Calculated properties

| Formula | System | Method | Remark | Result |
|---|---|---|---|---|
| homogeneous gas-phase protolytic reaction between Sn(CH₃)₃Cl and HCl producing Sn(CH₃)₂Cl₂ and CH₄ | - | ωB97M-V//ωB97X-D3(BJ) | - | Eckart tunneling factor at the highest transition state (100 °C) 2.5; Eckart tunneling factor at the highest transition state (200 °C) 1.7; Eckart tunneling factor at the highest transition state (300 °C) 1.4; Eckart tunneling factor at the highest transition state (400 °C) 1.3 |
| oxidative addition Pt(CH₃)₂(CO)₂(g) + GeH₄(g) → PtH(GeH₃)(CH₃)₂(CO)₂(g) | - | ωB97M-V//ωB97X-D3(BJ) | - | Eckart tunneling factor at the highest transition state (100 °C) 1; Eckart tunneling factor at the highest transition state (200 °C) 1; Eckart tunneling factor at the highest transition state (300 °C) 1; Eckart tunneling factor at the highest transition state (400 °C) 1 |
| gas-phase abstraction Rh(EtCp)(CO)2 + OH → Rh(cyclo[C(CH₂CH₂)CHCHCHCH])(CO)₂ + H₂O | - | ωB97M-V//ωB97X-D3(BJ) | - | Eckart tunneling factor at the highest transition state (100 °C) 1; Eckart tunneling factor at the highest transition state (200 °C) 1; Eckart tunneling factor at the highest transition state (300 °C) 1; Eckart tunneling factor at the highest transition state (400 °C) 1 |
| homogeneous gas-phase protolytic reaction between SiHCl₃ and PH₃ producing PH₂SiCl₃ and H₂ | - | ωB97M-V//ωB97X-D3(BJ) | - | Eckart tunneling factor at the highest transition state (100 °C) 16; Eckart tunneling factor at the highest transition state (200 °C) 3.8; Eckart tunneling factor at the highest transition state (300 °C) 2.3; Eckart tunneling factor at the highest transition state (400 °C) 1.8 |
| homogeneous gas-phase protolytic reaction between RuHCl₃ and H₂ producing RuH₂Cl₂ and HCl | - | ωB97M-V//ωB97X-D3(BJ) | - | Eckart tunneling factor at the highest transition state (100 °C, singlet path) 1.1; Eckart tunneling factor at the highest transition state (200 °C, singlet path) 1.1; Eckart tunneling factor at the highest transition state (300 °C, singlet path) 1; Eckart tunneling factor at the highest transition state (400 °C, singlet path) 1 |
| exchange reaction NbF₅(g) + In(CH₃)₃(g) → Nb(CH₃)F₄(g) + In(CH₃)₂F(g) | - | ωB97M-V//ωB97X-D3(BJ) | - | Eckart tunneling factor at the highest transition state (100 °C) 1; Eckart tunneling factor at the highest transition state (200 °C) 1; Eckart tunneling factor at the highest transition state (300 °C) 1; Eckart tunneling factor at the highest transition state (400 °C) 1 |
| reaction VOCl₃(g) + SiH₃N(CH₃)₂(g) → VO(N(CH₃)₂)Cl₂(g) + SiH₃Cl(g) | - | ωB97M-V//ωB97X-D3(BJ) | - | Eckart tunneling factor at the highest transition state (100 °C) 1; Eckart tunneling factor at the highest transition state (200 °C) 1; Eckart tunneling factor at the highest transition state (300 °C) 1; Eckart tunneling factor at the highest transition state (400 °C) 1 |
| gas-phase ligand exchange via proton transfer Al(CH₃)₃ + (CH₃)₂NNH₂ → Al(CH₃N(CH₃)NH)(CH₃)₂ + CH₄ | - | ωB97M-V//ωB97X-D3(BJ) | - | Eckart tunneling factor at the highest transition state (100 °C) 3; Eckart tunneling factor at the highest transition state (200 °C) 2; Eckart tunneling factor at the highest transition state (300 °C) 1.6; Eckart tunneling factor at the highest transition state (400 °C) 1.4 |
| homogeneous gas-phase protolytic reaction between HfCl₄ and CH₃SH producing Hf(CH₃S)Cl₃ and HCl | - | ωB97M-V//ωB97X-D3(BJ) | - | Eckart tunneling factor at the highest transition state (100 °C) 1; Eckart tunneling factor at the highest transition state (200 °C) 1; Eckart tunneling factor at the highest transition state (300 °C) 1; Eckart tunneling factor at the highest transition state (400 °C) 1 |
| the gas-phase abstraction Ni(Me-amd)2 + H → Ni(CH3NC(CH3)NCH2)(Me-amd) + H2 | Me-amd: N,N'-dimethylacetamidinate | ωB97M-V//ωB97X-D3(BJ) | spin-contaminated | Eckart tunneling factor at the highest transition state (100 °C) 1.4; Eckart tunneling factor at the highest transition state (200 °C) 1.2; Eckart tunneling factor at the highest transition state (300 °C) 1.2; Eckart tunneling factor at the highest transition state (400 °C) 1.1 |
| homogeneous gas-phase protolytic reaction between Hf(OH)₃F and H₂O producing Hf(OH)₄ and HF | - | ωB97M-V//ωB97X-D3(BJ) | - | Eckart tunneling factor at the highest transition state (100 °C) 1; Eckart tunneling factor at the highest transition state (200 °C) 1; Eckart tunneling factor at the highest transition state (300 °C) 1; Eckart tunneling factor at the highest transition state (400 °C) 1 |
| gas-phase protolysis MoH(NH2)Cp2 + NH3 → Mo(NH2)2Cp2 + H2 | - | ωB97M-V//ωB97X-D3(BJ) | - | Eckart tunneling factor at the highest transition state (100 °C) 2.9; Eckart tunneling factor at the highest transition state (200 °C) 1.9; Eckart tunneling factor at the highest transition state (300 °C) 1.5; Eckart tunneling factor at the highest transition state (400 °C) 1.3 |
| gas-phase abstraction Rh(C2H4)2(acac) + Br → Rh(CH3C(O)CHC(CH2)O)(C2H4)2 + HBr | acac: acetylacetonate | ωB97M-V//ωB97X-D3(BJ) | - | Eckart tunneling factor at the highest transition state (100 °C) 1.3; Eckart tunneling factor at the highest transition state (200 °C) 1.2; Eckart tunneling factor at the highest transition state (300 °C) 1.1; Eckart tunneling factor at the highest transition state (400 °C) 1.1 |
| gas-phase abstraction MoHCp(CO)3 + Cl → MoCp(CO)3 + HCl | - | ωB97M-V//ωB97X-D3(BJ) | - | Eckart tunneling factor at the highest transition state (100 °C) 1; Eckart tunneling factor at the highest transition state (200 °C) 1; Eckart tunneling factor at the highest transition state (300 °C) 1; Eckart tunneling factor at the highest transition state (400 °C) 1 |